Computed values

At the PET-OMat-S (machine-learned potential) level, MoNiAl2 [P4mm] shows a formation energy of -0.17 eV/atom. At the PBEsol level, LaTi2SnC [P4/mmm] shows a formation energy of -0.31 eV/atom. At the SevenNet-0 (machine-learned potential) level, TaIr3Al2 [P4/mmm, tetragonal] shows a formation energy of -0.88 eV/atom. According to rev-vdW-DF2, CaAu2Te2 [P-3m1, trigonal] has a formation energy of -0.58 eV/atom.